Calculated properties

compound	space group	functional	shear modulus [GPa]	Young's modulus [GPa]	Poisson ratio	density [g/cm³]	hydrostatic bulk modulus [GPa]	universal anisotropy index	measured
Tm5Ir3	P63/mcm	r²SCAN	33.2	89.7	0.35	13.4	99.8	0.05	-
triclinic NbV3(PO4)6	#1	r²SCAN+U	41.9	101	0.21	3.03	56.9	1.5	-
RhTaO4	I41md	r²SCAN	93.9	250	0.33	8.58	249	2.5	-
Sc2In2S	R-3m	r²SCAN	27.4	72.6	0.32	5.17	66.0	1.7	-
paraelectric LiTaO3	-	r²SCAN	112	273	0.22	7.39	165	0.44	LiTaO3 (R3c): Young's modulus 200 GPa (approximate value); LiTaO3 (trigonal, R3c): shear modulus 92.02 GPa (298 K, Hill average of measured adiabatic single-crystal elastic constants), Poisson's ratio 0.207 (298 K, Hill average of measured adiabatic single-crystal elastic constants), density 7.45 g/cm³ (single crystal, 298 K), bulk modulus 126.36 GPa (298 K, Hill average of measured adiabatic single-crystal elastic constants)
hexagonal Nb-Pt-Ga compound NbPtGa	#194	r²SCAN	67.9	183	0.35	12.6	202	0.50	-
CrPt7	Fm-3m	r²SCAN	68.6	189	0.37	19.4	251	0.17	-
Sc2WRu5Si2	P4/mbm	r²SCAN	119	305	0.28	9.21	228	0.09	-